First-principles data

Formula, Symmetry, Case, Method, Remark, Result
isolated neutral Te–Re atom pair, -, "lowest state found, φ defined by V(r) = (Z_1Z_2e²/4πε_0r)φ(r)", scalar-relativistic r2SCAN, "not checked against measurements; lacks spin-orbit coupling, which matters here", ratio of the interatomic potential to the unscreened nuclear Coulomb repulsion at 1.8 Å 0.000235; ratio of the interatomic potential to the unscreened nuclear Coulomb repulsion at 2 Å 2.28e-05; ratio of the interatomic potential to the unscreened nuclear Coulomb repulsion at 2.2 Å -8.82e-05; ratio of the interatomic potential to the unscreened nuclear Coulomb repulsion at 2.4 Å -0.000132
"ZnO(10-10)-supported Rh_3 (clean surface, wurtzite phase)", -, lowest in energy among the heaped or upright isomers, r2SCAN+rVV10, -, "shortest Rh-Rh bond length in the cluster 2.34 Å; shortest distance to a surface O atom 2.07 Å; net atomic charge summed over the cluster, Bader method 0.19 e; total Hirshfeld spin moment of the cluster 3.0 μB; adhesion energy relative to the free cluster frozen in its supported geometry (positive = bound) 3.77 eV"
polar orthorhombic (Pca21) ZrO2 with Ce on 6.25% of the cation sites, -, "(001) film at -2% biaxial strain, one quasi-random Zr30Ce2O64 cell", r2SCAN+rVV10, -, effective coordination number around Ce 6.7; average bond distance of Ce to its bonded neighbors 2.249 Å; effective coordination number around Zr 6.8; average bond distance of Zr to its bonded neighbors 2.133 Å; effective coordination number around O 3.4; average bond distance of O to its bonded neighbors 2.136 Å
"InGaZnO4 (amorphous, quench rate = 3 K/ps)", -, "O atom (bonded to 3 In and 1 Ga at 2.01 to 2.35 Å), no defects, quench #5", LAK on r2SCAN geometries, such values missed their lab check; a learned potential made the glass, oxygen-17 quadrupolar coupling C_Q -2.10 MHz
IrAl, "Pm-3m, cubic", H substituting for Al in an off-center position, PBEsol + defect scattering theory, not checked against measurements; may not be converged with the cell's size; spin-orbit coupling would change it, residual resistivity per atomic percent in the dilute limit 4.26 μΩ cm per at.%
β-Si3N4(0001) with 6.0 NH2 and 6.0 NH per nm², -, "C atom (in C4H12NSi; bonded to 3 H and Si; one of 2 alike) of the adsorbed product of the step N-H* + SiMe2(NMe2)2 → N-SiMe2(NMe2)* + HNMe2, coverage 0.67 per nm²", HSE06 ΔSCF on r2SCAN+rVV10 geometries, "its lab check passed, but had no case like this; the product may have lower forms", "C 1s core-level binding energy (CLBE, from the surface's pre-adsorption vacuum level, aligned to one measured peak) 288.33 eV"
PH2(ads) on hex. MoSi2(10-11) (Si-term.), -, -, RPBE//rev-vdW-DF2, the same calculation in rev-vdW-DF2 missed its lab check; the surface itself rearranges, energy of formation from PH3(g) and H2(g) -0.92 eV
a-SiO2 (4.1 OH/nm²), -, "reaction [C2H2N3]* + MoO2Cl2 → Cl* + [C2H2N3]MoO2Cl at a full inhibitor layer of 1,2,4-triazole (bound by triazole + OH* → C2H2N3* + H2O; 3.4 per nm²), 1.45 nm² surface unit cell", HSE06-D3(BJ)//r2SCAN+rVV10, not checked against measurements; one patch of a glass that a learned potential made; the slab has a lower form, reaction energy from the separated reactants to the adsorbed products -0.38 eV; reaction energy from the separated reactants to the separated products 0.39 eV
slab of Si(001) with an otherwise unterminated 2×1 surface, -, "band of the bend of GeH bonded to three Si (2 modes per cell) at the reacting site before the step Cl* + H* → HCl(g) (at the two atoms of one dimer (Si-Cl and Ge-H)), 2.4 nm² supercell", DFT-PBEsol, "not checked against measurements; rough, from few k-points", in-plane IR intensity per cell (x + y) 400 km/mol
"free-standing Hf0.5Zr0.5O2 slab (parent phase: monoclinic P21/c, orientation: (001), cation layers: 4)", -, "alternating Hf and Zr planes, 2 H2O adsorbed per 27 Å² cell on each surface", r2SCAN on r2SCAN+rVV10 geometries, the same calculation in r2SCAN+rVV10 missed its lab check, "surface energy (mean of both faces, relative to the crystal and free H2O at 0 K) -0.1 J/m2; ΔE per adsorbed H2O with respect to the clean film (negative when adsorption is favored) -1.439 eV"
Si-terminated NbSi2(10-12) with one Nb atom 1.2 Å below the surface replaced by W, -, -, rev-vdW-DF2, -, Δz of W from the topmost clean-surface atoms (positive outward) -1.31 Å; W displacement from the ideal lattice site 0.13 Å; distance from the tungsten atom to its nearest silicon neighbor 2.52 Å; Bader charge on W 0.14 e; maximum relaxation distance of any host atom 0.13 Å
"dissociative (e,2e) reaction of gas-phase BCl2I leading to neutral BCl2 and the I⁺ ion", -, -, CCSD(T)//ωB97X-D3(BJ), not checked against measurements, "Eth (thermochemical, 0 K) 13.61 eV"
In3AlAs4, "P-43m, cubic", "O on the As site, atomically ordered alloy", r2SCAN+rVV10, -, oxygen Bader net charge at a total defect charge of +1 -1.47 e; oxygen Bader net charge at a total defect charge of -1 -1.52 e
"a rearranged form of bare C54-TiSi2(001), after adsorbing 15.3 Cl per nm²", -, 1.57 nm² cell, r2SCAN+rVV10, "a rebuilt layer, which a real surface needn't reach; from a provisional projection", "arithmetic mean of the Cl-Si ICOHP over added Cl atoms bonded to 1 Si -7.44 eV; mean ICOBI per Cl–Si bond, added Cl with 1 Si neighbours 0.91"
C_O with added F near the a-Al2O3/a-InGaZnO4 interface, -, at a depth of 1.2 Å in amorphous InGaZnO4 from interface 1, HISS, one site in one model; includes a wider rearrangement of the stack; a nearby site is lower; a lower state of another sort isn't counted; not checked against measurements, "energy released on binding a free F atom, with the defect in charge state +3 both before and after 5.31 eV; binding energy with respect to atomic F (positive = exothermic binding) at EF = EV of amorphous InGaZnO4 0.77 eV; binding energy with respect to atomic F (positive = exothermic binding) at EF = EV + Eg/2 of amorphous InGaZnO4 2.55 eV; Eb(F) at EF = EC of a-InGaZnO4 (vs. free F atom, Eb > 0 means bound) 4.32 eV"
reaction [Au(OH)(H2O)](aq) ⇌ [Au(OH)2]⁻(aq) + H⁺(aq), -, -, r2SCAN-D4/SMD//B3LYP-D4 with 12 explicit outer waters, the same calculation in ωB97M-V/SMD missed its lab check; the method's mean absolute error on like measurements is 2.6 log units, ionisation constant pKa at 25 °C 6.8
pristine Mo(110) compared with an amorphous Si3N4 surface carrying 4.3 NH2 and 4.3 NH groups per nm², -, "initial uptake of MoCl5 after the inhibitor benzotriazole (100 Pa; a layer with a one-molecule gap in each cell wherever it stays), precursor pressure of 10 Pa", transition-state theory on optB88-vdW//r2SCAN+rVV10 (no better than guessing on published processes), "r2SCAN+rVV10 missed its lab check on sticking probabilities; first steps on ideal surfaces, not a film's selectivity; one patch of a glass that a learned potential made; the slab has a lower form; this approach missed its lab check on selectivity; uptake on Mo(110) may be too high; uptake on Si3N4 is rough", log10 of the uptake selectivity for Mo(110) over Si3N4 (ratio of rates) at 250 °C 0.0; log10 of the uptake selectivity for Mo(110) over Si3N4 (ratio of rates) at 400 °C 0.2; log10 of the uptake selectivity for Mo(110) over Si3N4 (ratio of rates) at 550 °C 0.8
amorphous oxide of In and Zn in the atomic ratio 1:1, -, "In atom (neighbours O at 2.14, 2.22, 2.23, 2.24, 2.26 and 2.29 Å; nearest metal Zn at 2.91 Å; 4.82 Å from the defect) at an O vacancy (charge +1; the missing O was bonded to 1 In and 2 Zn; nearest metals Zn at 1.7 Å, Zn at 1.9 Å, In at 2.4 Å, In at 3.4 Å and Zn at 3.6 Å)", HSE06 on r2SCAN geometries, a learned potential made the glass; it may ionize in a larger cell; this form is never the stable one in HSE06, integrated s spin density within the atom's PAW sphere 0.004 electrons; α minus β p-electron population in the atom's PAW sphere 0.000 electrons; on-site d spin population (PAW sphere) 0.000 electrons
decomposition of adsorbed CCCHCO to adsorbed CHCO and adsorbed C2 on the W(110) surface, -, -, rev-vdW-DF2, this method missed its lab check, "intrinsic activation energy of the surface step, from the adsorbed reactant 0.76 eV"
"MFM capacitor at V = 0 (film: Pca21 Hf0.5Zr0.5O2 (001), both electrodes: TaN (111) with Ta termination)", -, "8 cation planes thick, ordered alloy, rock-salt TaN strained to fit the film, abrupt single-domain model, polarization counted from cubic fluorite, polarized from bottom to top, with one O vacancy in the outermost layer at the top interface, one per 79 Å², neutral cell, planes counted from the interface that the polarization points away from", r2SCAN+rVV10, not checked against measurements; an electrode reconstructed, layer-resolved defect-induced band shift vs. EF (cation layer 1) 0.00 eV; layer-resolved defect-induced band shift vs. EF (cation layer 2) -0.01 eV; layer-resolved defect-induced band shift vs. EF (cation layer 3) -0.02 eV; layer-resolved defect-induced band shift vs. EF (cation layer 4) -0.03 eV; layer-resolved defect-induced band shift vs. EF (cation layer 5) -0.04 eV; layer-resolved defect-induced band shift vs. EF (cation layer 6) -0.05 eV
reaction 3 Ir(acac)(CO)2(g) + 10 SiH2I2(g) → Ir3Si5(s) + 3 CH3C(O)CHCCH2(g) + 5 SiI4(g) + 3/2 CO2(g) + 9/2 CO(g) + 10 H2(g) + 3/2 H2O(g), -, acac: acetylacetonate, ωB97M-V with measured sublimation enthalpies and rev-vdW-DF2's formation energy of the solid, this method missed its lab check, ΔrH(298 K) 0.70 eV
interstitial O in non-crystalline In-Ga oxide of metal ratio In:Ga = 2:1, -, "at a site where it rests at charge 0 as a peroxide ion, with O bonded to Ga at 1.98 Å, In at 2.30 Å, In at 2.32 Å, and O bonded to Ga at 2.13 Å, In at 2.13 Å, Fermi level at the conduction band minimum, against ½O2", HISS, "a learned potential made the glass; not checked against measurements, and a related check on crystals missed; a single hole may be bound too weakly; one site in one model", "E_form, charge state -1 0.19 eV"
gaseous TiF2(NH3)⁻, -, "doublet, anion of: amminedifluorotitanium", r2SCAN-D4//ωB97X-D3(BJ), -, relative electronic energy of the quartet state (doublet = 0) 0.15 eV
gas-phase dissociative electron attachment e⁻ + TiMeCl3 → TiMeCl2⁻ + Cl, -, -, CCSD(T)//ωB97X-D3(BJ), not checked against measurements; some of this molecule's thresholds have a large triples correction, "Eth (thermochemical, 0 K) 2.88 eV"
Cl substituting for Si at the Σ3 (112)[1-10] symmetric tilt boundary in fluorite CoSi2, -, 1 solute atom per 1.04 nm², DFT-PBEsol, not checked against measurements; the fracture surfaces are metastable, "Rice-Wang strengthening energy per solute atom (positive = strengthening, negative = embrittling), solute in its most stable site on either fracture surface -3.14 eV"
gas-phase dissociative electron attachment e⁻ + SiH3(NEtMe) → SiH2(NEtMe)⁻ + H, -, -, PBE0-D3(BJ)//ωB97X-D3(BJ), not checked against measurements, "Eth (thermochemical, 0 K) 2.55 eV"
cleavage of the Si-N bond in Si(NH2)2(OH)-NHSiH3 (Si3N4 cluster model) by aqueous F⁻ in the presence of NH4⁺, -, "explicit solvation by 3 extra waters, 1 molar etchant in preassociated form, associative channel, distinct from the lowest channel identified", PBE0-D3(BJ)/SMD//B3LYP-D4, this method missed its lab check; ωB97M-V's Si-N barriers are far below those from measured etch rates, Gibbs free energy barrier at 25 °C (largest rise from the reactants or any preceding minimum) 47.9 kJ mol⁻¹
gaseous SeH(SiMe3), -, name: hydrido(trimethylsilyl)selenium, ωB97X-D3(BJ), -, central atom–ligand distance d(Se–H) 1.466 Å; Se–Si separation 2.286 Å; ∠H–Se–Si 94 deg
VSi2, "P6_222, hexagonal", F on the Si site, RPBE + defect scattering theory, "not checked against measurements; only the initial slope, as a whole at.% may add far less; another form has nearly the same energy", orientationally averaged specific residual resistivity (dilute limit) 62.2 μΩ cm per at.%
interstitial H near the interface of amorphous ZrO2 on amorphous Al2O3, -, "2.8 Å into the amorphous ZrO2 from interface 1, bonded to 1 O at charge +1, bonded to 2 Zr at charge -1", HISS, one site in one model; its depth differs with its charge; the same calculation in HSE06 missed its lab check, thermodynamic transition level ε(+1/-1) relative to the valence band maximum of amorphous ZrO2 4.55 eV
interstitial C near the interface of SiO2 with the ±c faces of 4H-SiC, -, "6.1 Å into the 4H-SiC from interface 2, the C face, (000-1), of 4H-SiC against SiO2, bonded to 1 C + 2 Si at charge +2, bonded to 4 Si at charge -2, Fermi level at the VBM of 4H-SiC, against graphite", DFT-r2SCAN, one site in one model; a lower state of another sort isn't counted; the defect moves or rebonds away from this site; not checked against measurements, E_form(q = -1) 8.51 eV
an adatom of Sn on free-standing monolayer 2H-WSe2, -, -, DFT-HSE06, "such sites, shapes and spins missed their lab check", "out-of-plane height of Sn above the monolayer's outer atomic plane in the +1 charge state 2.27 Å; QB(Sn) at q = +1 0.68 e; N_↑ − N_↓ (q = 0) 2 μB; shortest Sn–Se bond length, charge state 0 2.73 Å; out-of-plane height of Sn above the monolayer's outer atomic plane in the 0 charge state 2.70 Å; QB(Sn) at q = 0 0.15 e"